Computed values

| compound | system | functional | remark | s-orbital spin population in the atom's PAW sphere [electrons] | p spin population ρp inside the atom's PAW sphere [electrons] | spin-up minus spin-down d occupation in the atom's PAW sphere [electrons] |
|---|---|---|---|---|---|---|
| melt-quenched amorphous InGaZnO4 (quench rate 270 K/ps) | Zn atom (neighbours O at 1.87, 1.90, 1.96 and 2.12 Å; H at 1.79 Å; nearest metal In at 3.06 Å; 1.79 Å from the defect) at interstitial H (charge 0; as H on metal; nearest metals Zn at 1.8 Å, In at 2.1 Å, In at 2.7 Å, Ga at 3.2 Å and In at 3.5 Å) | DFT-r2SCAN | a learned potential made the glass; the structure isn't a minimum in HSE06; this form is never the stable one in HSE06 | -0.013 | -0.009 | 0.098 |